Simulation summary

| crystal | space group | system | method | result |
|---|---|---|---|---|
| SrAgGe3 | I4mm | - | r²SCAN | D(E) averaged from about 0.2 eV below to about 0.2 eV above E_F 0.257 states/eV per atom |
| Pt2Cu3 | R-3m | +2.4% biaxial strain in the (0001) plane | vdW-DF3-opt1 | D(E) averaged from about 0.2 eV below to about 0.2 eV above E_F 0.405 states/eV per atom; energy relative to the unstrained structure 13.46 meV/atom; avg. in-plane stress (+ = tension) 7.472 GPa |
| YScZn4 | C2/m | - | r²SCAN | D(E) averaged from about 0.2 eV below to about 0.2 eV above E_F 0.633 states/eV per atom; G_H 37.33 GPa; Hill-averaged Young's modulus 95.99 GPa; Poisson's ratio (Hill) 0.286; longitudinal sound velocity v_l (polycrystalline) 4.531 km/s; transverse sound velocity v_t of the polycrystalline aggregate 2.481 km/s |
| BaAuInGa2 | Imm2 | - | r2SCAN-L | D(E) averaged from about 0.2 eV below to about 0.2 eV above E_F 0.394 states/eV per atom |
| BaPt3Ag2 | P6/mmm | on the lattice of BaPt3Cu2 | rev-vdW-DF2 | D(E) averaged from about 0.2 eV below to about 0.2 eV above E_F 0.523 states/eV per atom |
| WMoCo2 | Cmmm | on the lattice of TaMoCo2 | WC | D(E) averaged from about 0.2 eV below to about 0.2 eV above E_F 0.771 states/eV per atom; average electron speed at the Fermi level 3.880 10⁵ m/s; highest spin magnetic moment among all atomic sites 0.000 μB |
| WRu3N4 | P3m1 | on the lattice of WMo3N4 | AM05 | D(E) averaged from about 0.2 eV below to about 0.2 eV above E_F 0.649 states/eV per atom |
| InScCu2O2Te2 | P4mm | - | PBEsol | D(E) averaged from about 0.2 eV below to about 0.2 eV above E_F 0.243 states/eV per atom; G_H 18.40 GPa; Hill-averaged Young's modulus 50.21 GPa; single-crystal elastic constant C11 127.2 GPa; single-crystal elastic constant C12 53.23 GPa; single-crystal elastic constant C13 32.26 GPa |
| Hf3TiN4 | Cmmm | - | HSE06 | D(E) averaged from about 0.2 eV below to about 0.2 eV above E_F 0.268 states/eV per atom |
| La2PdIrMg4 | Amm2 | - | HSE12+SOC | D(E) averaged from about 0.2 eV below to about 0.2 eV above E_F 0.450 states/eV per atom |
| TaCuSi2 | P4/nmm | - | r²SCAN | D(E) averaged from about 0.2 eV below to about 0.2 eV above E_F 0.169 states/eV per atom |
| AgAu2Al | P6_3/mmc | - | r²SCAN | D(E) averaged from about 0.2 eV below to about 0.2 eV above E_F 0.325 states/eV per atom |